Simulation summary

1. LuGaO₃ (space group #185): a switching path (energies and Berry phases in r²SCAN+rVV10) ideal switching field 11.1 MV/cm
2. Ba₅Ga₆O₁₄ (space group #36): a switching path (energies and Berry phases in r²SCAN+rVV10) ideal switching field 3774.5 MV/cm